Calculated properties

[r²SCAN] a-Ga2O3, O atom (bonded to 3 Ga at 1.82 to 1.91 Å) (the lower in coupling of 2 such), melt-quench model no. 2, without defects (remark: such values missed their lab check; a learned potential made the glass): quadrupole coupling C_Q of ¹⁷O = 4.89 MHz, field-gradient asymmetry η = 0.76
[r²SCAN] amorphous indium gallium zinc oxide with an atomic ratio of In:Ga:Zn = 2:1:1, O atom (bonded to 2 In and 1 Ga at 1.85 to 2.09 Å), melt-quench model no. 7, without defects (remark: such values missed their lab check; a learned potential made the glass): quadrupole coupling C_Q of ¹⁷O = 4.65 MHz, field-gradient asymmetry η = 0.28